rev-vdW-DF2 run on SiCl₂F₂ adspecies on the Si termination of tetragonal WSi₂(112) finished: F-Si bond length within the adsorbate = 1.58 Å, Si-Cl bond length within the adsorbate = 2.02 Å
rev-vdW-DF2 run on SiF₂I₂(ads) on TiSi₂(021) (C49 structure, Si termination, a < c < b) finished: F-Si bond length within the adsorbate = 1.59 Å, Si-I bond length within the adsorbate = 2.43 Å
rev-vdW-DF2 run on SiCl₂F₂ adsorbate on NiSi₂(111), Si-terminated finished: F-Si bond length within the adsorbate = 1.58 Å, Si-Cl bond length within the adsorbate = 2.02 Å